First-principles data

ordered In$_{0.125}$Al$_{0.875}$N (space group Cm), Ir atom occupying an In lattice site (Ir$_{In}$), alloy with an ordered atomic arrangement / r2SCAN with HSE06 band edges / ZPL energy for hole capture by the 0 charge state 2.44 eV / Franck–Condon relaxation energy on hole trapping by the 0 charge state 0.63 eV / average phonon energy ⟨ħω⟩ for hole trapping at a defect of charge 0 78 meV / Huang–Rhys factor S (lower bound, hole capture, q = 0) 8.1 / classical nonradiative hole-trapping barrier (defect charge 0 before capture) 1.29 eV / PL band width W(300 K) for hole capture by the 0 state 0.55 eV
TiSi (titanium monosilicide) (space group Pnma), He bound to the Si vacancy, 3-fold Ti-coordinated He, E$_{f}$(V_Si) included, relative to He(g) and removed Si in its elemental phase / r2SCAN+rVV10 on rescaled r2SCAN geometries (remark: not checked against measurements) / solution energy without ZPE correction 3.90 eV / solution energy with zero-point vibrational energy (ZPVE) evaluated at the r2SCAN level 3.98 eV
SiHCl$_{2}$CH$_{3}$ + Al(CH$_{3}$)$_{3}$ → SiCl$_{2}$(CH$_{3}$)$_{2}$ + AlH(CH$_{3}$)$_{2}$ ligand-exchange transition state in the gas phase, on the S = 0 spin surface / ωB97X-D3(BJ) / breaking Si–H bond length 1.61 Å / bond order (Mayer) of the Si–H bond undergoing cleavage 0.50 / breaking Al–C bond length 2.11 Å / bond order (Mayer) of the Al–C bond undergoing cleavage 0.55 / forming Si–C bond length 2.16 Å / BO_Mayer(Si–C) of the forming bond 0.63
amorphous indium gallium zinc oxide with an atomic ratio of In:Ga:Zn = 1:3:2, O atom (bonded to 3 In and 1 Zn; 3.64 Å from the defect) at interstitial H (charge -1; as a hydroxyl; nearest metals Ga at 2.5 Å, Zn at 2.5 Å, Zn at 2.6 Å, Ga at 2.7 Å and In at 2.9 Å) / r2SCAN (remark: such values missed their lab check; a learned potential made the glass; metals trap two of the electrons, and in HSE06 such forms are almost never as stable as charge +1; includes a lasting rearrangement of the glass) / ¹⁷O quadrupolar coupling constant C_Q -1.67 MHz / EFG asymmetry parameter η 0.24
subsurface interstitial C under the Ti(0001) surface, 1.9 C atoms/nm², most stable site up to 2.15 Å deep / rev-vdW-DF2 (remark: magnetic, but relaxed without spin) / largest host-lattice atomic displacement u$_{max}$ 0.30 Å / lattice distortion energy of the host 0.37 eV
GaAl3P4 (space group P-43m), Ge on Al's site, an ordered alloy, with the pure elements as reservoirs / HSE06 (remark: not checked against measurements) / E$_{form}$ (E$_{F}$ at midgap) 1.40 eV / favoured charge state with the Fermi energy at the middle of the band gap 1 e / formation energy at the VBM for charge state +1 0.25 eV
the reaction ZrI4(g) + 7/4 [AlI3]2(g) + 13/2 H2(g) → ZrAl3(s) + 1/2 AlI3(g) + 13 HI(g) / r2SCAN+rVV10//rev-vdW-DF2 (remark: this method missed its lab check, putting depositions too far uphill) / ΔE$_{el}$ for the reaction 13.83 eV / reaction Gibbs energy at 200 °C with all gaseous species at partial pressures of 1 bar 10.40 eV / reaction Gibbs energy at 300 °C with all gaseous species at partial pressures of 1 bar 9.78 eV / reaction Gibbs energy at 400 °C with all gaseous species at partial pressures of 1 bar 9.17 eV
amorphous indium zinc oxide with an atomic In:Zn ratio of 1:5, O atom (of a hydroxyl; neighbours Zn at 2.01 Å (which has 4 O), Zn at 2.10 Å (4 O), In at 2.15 Å (5 O); H at 0.997 Å; 1.0 Å from the defect) at interstitial H (charge +1; as a hydroxyl; nearest metals Zn at 2.4 Å, Zn at 2.4 Å, Zn at 2.5 Å, Zn at 2.6 Å and Zn at 2.7 Å), spectrum broadened by 1 eV, photon energies calibrated using the experimental ZnO peak / r2SCAN with half a core hole (remark: such values missed their lab check; a learned potential made the glass; includes a lasting rearrangement of the glass) / O K-edge absorption threshold (taken at a cross-section of 0.25 Mb) 533.35 eV / centroid energy of the O K-edge absorption spectrum between 528 and 548 eV 540.30 eV / O K-edge NEXAFS peak position (1st of 3) 536.3 eV / energy of the 2nd of 3 peaks in the O K-edge XANES 538.4 eV / O K-edge XAS peak energy E$_{peak}$ (3rd of 3) 541.1 eV
W$_{2}$N (ditungsten nitride) (space group I4$_{1}$/amd), Sc atom occupying a W lattice site (Sc$_{W}$) / optB86b-vdW on r2SCAN geometries (remark: not checked against measurements; the host's order may not be its lowest) / solution energy of Sc relative to bulk Sc and bulk W -2.68 eV
reactant complex (RC) of the gas-phase OAT reaction NiCl$_{2}$ + N$_{2}$O → NiOCl$_{2}$ + N$_{2}$, triplet spin state / PW6B95-D3(BJ)//ωB97X-D3(BJ) (remark: not checked against measurements) / enthalpy minus the summed enthalpies of the isolated reactants, all at 298 K -24.5 kJ mol⁻¹
w-AlN with 6.25% O on the anion sublattice and 2.08% compensating vacancies on the cation sublattice, (0001) film at 0% biaxial strain, Al47N45O3 cell, lowest unconstrained path found for polarization reversal in 48 formula units / r2SCAN+rVV10 / volume per cation at the transition state 21.00 Å3 / c/a ratio at the transition state 1.622 / calculated E$_{gap}$ (at the transition state) 4.1 eV
Ir(hfac)(CO)$_{2}$(ads) → Ir(hfac)(CO)(ads) + CO(ads) on Ir(211) bearing 4.4 Al atoms per square nanometre, 1.82 nm² cell, hfac: hexafluoroacetylacetonate / optB88-vdW//rev-vdW-DF2 (remark: the same calculation in rev-vdW-DF2 missed its lab check on clean surfaces' barriers) / apparent activation barrier, referenced to the gas-phase reactant -5.33 eV
m-ZrO$_{2}$ ($\bar{1}$11) slab in vacuum (P21/c, 6 cation layers), with 2 H2O taken up on each face, doped with 1 Ti for Zr per 44 Å² cell, dopants in the second cation layer / r2SCAN+rVV10 (remark: not checked against measurements) / energy of solution of rutile TiO$_{2}$ with formation of monoclinic ZrO$_{2}$ 0.367 eV per Ti
a-La$_{2}$Si$_{2}$O$_{7}$, reaction La-O + CH3OH → La-OCH3 + H-O of one molecule with one La-O bond, one bond picked for a low TS: La–O = 2.36 Å, attacked La CN 6 (O), leaving O with 1 Si and 2 La, angles to bond 101° and 165°, in the product / r2SCAN+rVV10 (remark: a learned potential made the glass; other bonds change too) / separation between the La under attack and the departing O 2.91 Å / interatomic distance from the attacked La center to the O of the reacting molecule 2.34 Å / distance of the transferred hydrogen atom from the molecule's oxygen atom 1.48 Å / O···H distance (leaving atom to transferred atom) 1.03 Å
amorphous indium zinc oxide with an atomic In:Zn ratio of 2:1, O atom (bonded to 4 Zn; to 1 In and 3 Zn without the defect; 2.70 Å from the defect) at interstitial H (charge -1; as a hydroxyl; nearest metals Zn at 2.4 Å, Zn at 2.6 Å, In at 2.7 Å, In at 2.8 Å and In at 2.8 Å) / r2SCAN (remark: such values missed their lab check; a learned potential made the glass; it may ionize in a larger cell; metals trap two of the electrons, and in HSE06 such forms are almost never as stable as charge +1) / ¹⁷O quadrupolar coupling constant C_Q -2.32 MHz / EFG asymmetry parameter η 0.36
reaction Ni(iPr-dad)2(g) + 12 NH3(g) → Ni(s) + 16 HCN(g) + 26 H2(g), iPr-dad: 1,4-diisopropyl-1,4-diazabutadiene / ωB97M-V with measured sublimation enthalpies (remark: this method missed its lab check) / ΔH$_{rxn}$(298 K) 29.39 eV
diamond (carbon), Zn at a substitutional site (Zn$_{C}$), spin magnetic moments of 1 and 0 μB in charge states -1 and -2, respectively / r2SCAN (remark: such energies were too low in their lab check) / vertical photoluminescence energy for electron capture at charge -1 1.63 eV / vertical defect-to-conduction-band transition energy, initial charge -2 1.86 eV / vertical PL energy, valence band hole captured by the defect at q = -2 2.50 eV / vertical valence-band-to-defect transition energy, initial charge -1 2.73 eV
Ni3Si (space group Pm-3m), Sn migration by the vacancy mechanism, starting from Sn on Ni's site and a vacancy of Ni, whose lowest pair has Sn moved to Si's site / r2SCAN (remark: this method missed its lab check; an upper bound) / E$_{a}$ for diffusion at constant c$_{v}$ 0.72 eV
amorphous In$_{2}$O$_{3}$, O atom (bonded to 4 In; 2.72 Å from the defect) at interstitial H (charge -1; as a hydroxyl; nearest metals In at 2.4 Å, In at 2.6 Å, In at 2.6 Å, In at 2.9 Å and In at 2.9 Å) / LAK on r2SCAN geometries (remark: such values missed their lab check; a learned potential made the glass; it may ionize in a larger cell; metals trap two of the electrons, and in HSE06 such forms are almost never as stable as charge +1; includes a lasting rearrangement of the glass) / ¹⁷O quadrupolar coupling constant C_Q 2.58 MHz
AlH(hfac) adsorbed on Al/Cu-terminated θ-CuAl2(101), hfac: hexafluoroacetylacetonate / rev-vdW-DF2 / d$_{max}$(O-C) within the adsorbate 1.45 Å / longest intra-adsorbate C-C bond length 1.53 Å / d$_{max}$(C-F) within the adsorbate 1.36 Å
hydrogen-passivated Si(100)-2×1 surface with one hydrogen atom on each dimer atom, etch step (*Si)2(*SiH)SiI + HI(g) → (*Si)(*SiH)SiI2 + *SiH (HI breaking the Si-Si back bond), computational cell spanning 1.18 nm² in the surface plane / transition-state theory on HSE06-D3(BJ)//r2SCAN+rVV10 with a ωB97M-V cluster correction (remark: r2SCAN+rVV10 missed its lab check on barriers; a lower path may exist) / log₁₀ of the barrier-crossing rate (s⁻¹ per free site) from the gas phase at 25 °C and 1 Torr -23.1 / log₁₀ of the barrier-crossing rate (s⁻¹ per free site) from the gas phase at 250 °C and 1 Torr -12.0 / log₁₀ of the barrier-crossing rate (s⁻¹ per free site) from the gas phase at 600 °C and 1 Torr -5.9 / log10 of the rate constant in s⁻¹ for reaction from the adsorbed state at 25 °C -16.2 / log10 of the rate constant in s⁻¹ for reaction from the adsorbed state at 250 °C -4.0
β-gallium sesquioxide (space group C2/m), Sn-vacancy pair (Sn$_{Ga}$–Va$_{Ga}$), charge 0, spin 1, on the Ga site with 4 O at a mean 1.84 Å and the Ga site with 4 O at a mean 1.84 Å, about C2h symmetry, nucleus: O with 4 Ga at 1.88 to 2.10 Å, 2.77 Å from the atom with the most spin, mean of 4 alike / HSE06 / oxygen-17 hyperfine interaction tensor eigenvalue closest to zero 0.33 MHz / ¹⁷O principal hyperfine coupling constant (middle by magnitude) 0.34 MHz / ¹⁷O principal hyperfine coupling constant (largest in magnitude) -6.28 MHz / core-polarization contribution to the ¹⁷O isotropic hyperfine coupling constant 1.70 MHz
excess nitrogen atom in a-Ru$_{50}$Ta$_{50}$, mean across simulation boxes, uncorrected for zero-point motion / r2SCAN (remark: not checked against measurements; a most stable site has a host atom moved to another place, and a lower one may have been missed; for H in metallic glasses such barriers are mostly above the measured ones; a learned potential made the glass) / activation barrier for diffusion 1.82 eV
N vacancy with added OH near the interface of Al2O3 on GaN(0001), 1.5 Å from the Al$_{2}$O$_{3}$/Ga-face GaN(0001) interface (interface 1), on the GaN side / HISS (remark: one site in one model; the defect moves or rebonds away from this site; includes a wider rearrangement of the stack; a lower state of another sort isn't counted; the passivant doesn't stay bonded at the defect; not checked against measurements) / OH dissociation energy to the free OH radical, Fermi level at the valence-band edge of GaN 1.71 eV